DFT results

We ran r2SCAN on Ni solute atom at the Σ3 (111) symmetric tilt grain boundary about [1-10] in fcc Rh (Rh-site substitution in the boundary plane, coverage one solute per 0.75 nm²) (remark: this method missed its lab check) and found that its dopant or impurity segregation energy, bulk Rh substitutional site as zero (negative if trapped) is -0.04 eV.